Simulation summary

the reaction Rh(CH2CHCH2)3* + O* → Rh(CH2CHCH2)2* + CH2CHCH2O* on Rh(111) precovered with 5.7 CO per nm², 1.57 nm² cell / harmonic transition-state theory on rev-vdW-DF2 (remark: this method missed its lab check on clean surfaces' barriers; an adsorbed state may be short-lived; the barrier may be too low, as DFT didn't follow the whole path; DFT didn't follow the whole path) / log10 of the forward rate constant in s⁻¹ at 200 °C, per site at unit coverages -2.9 / log10 of the forward rate constant in s⁻¹ at 300 °C, per site at unit coverages -0.1 / log10 of the forward rate constant in s⁻¹ at 400 °C, per site at unit coverages 1.9
the reaction CC(O)CCHO* → CC(O)CCO* + H* on Ir(100) / harmonic transition-state theory on rev-vdW-DF2 (remark: this method missed its lab check on barriers) / log10 of the forward rate coefficient in s⁻¹ at 200 °C 3.7 / log10 of the forward rate coefficient in s⁻¹ at 300 °C 5.5 / log10 of the forward rate coefficient in s⁻¹ at 400 °C 6.7 / log10(k_rev/s⁻¹) at 300 °C, per site at unit coverages 4.4
MoO(C₆H₆)(ads) → MoO(ads) + C₆H₆(ads) on Mo(110) / harmonic transition-state theory on RPBE//rev-vdW-DF2 (remark: an adsorbate's ring lies on the surface, and has nearly left its metal; the saddle has no imaginary mode on a rigid slab) / log10 of the forward rate coefficient in s⁻¹ at 200 °C 6.6 / log10 of the forward rate coefficient in s⁻¹ at 300 °C 7.7 / log10 of the forward rate coefficient in s⁻¹ at 400 °C 8.4
*CH₃CH₂OH → *CH₃CH₂O + *H on Ru(0001) predosed with fluorine to 11.8 atoms nm⁻², 1.02 nm² cell / harmonic transition-state theory on rev-vdW-DF2 (remark: this method missed its lab check on clean surfaces' barriers) / log10 of the forward rate coefficient in s⁻¹ at 200 °C -6.4 / log10 of the forward rate coefficient in s⁻¹ at 300 °C -3.0 / log10 of the forward rate coefficient in s⁻¹ at 400 °C -0.5 / log10(k_rev/s⁻¹) at 300 °C, per site at unit coverages 5.3 / log10 of the reactive sticking coefficient at 300 °C, neglecting site blocking by the layer -7.2